Simulation summary

According to vdW-DF3-opt1, the (110) surface of RbKAuAs (Ama2, orthorhombic) (4.9 Å slab) has an ionization energy of 2.58 eV.

At the r2SCAN+rVV10 level, rock-salt SnAs (remark: doubtful: it includes the strain energy of another functional's geometry) shows a formation energy of -0.09 eV per atom.

According to RPA@PBEsol, Fe3RuCo2Ni2 (Fmm2, orthorhombic) (remark: doubtful: it includes the strain energy of another functional's geometry) has a formation energy referenced to the Pmmm phases of Ru2CoNi and Fe2CoNi of 30.74 meV per atom.

At the GGA-PBEsol level, Ga substituting for In in Ti2InN (P63/mmc) (1 in 8) shows a ΔE_sub of -0.37 eV.